First-principles data

| Crystal | Symmetry | Functional | Calculated Kane energy of the transition across the least direct gap [eV] |
|---|---|---|---|
| BaTeO$_{3}$ | P2$_{1}$/m | r2SCAN meta-GGA | 0.75 |
| K$_{3}$Ag$_{3}$As$_{2}$ | R$\bar{3}$m | r2SCAN meta-GGA | 3.75 |
| Si$_{4}$OCl$_{4}$ | Pm | r2SCAN+D4 | 0.00 |
| ordered NbSI$_{0.5}$Br$_{0.5}$ | Imm2 | r2SCAN+rVV10 | 0.11 |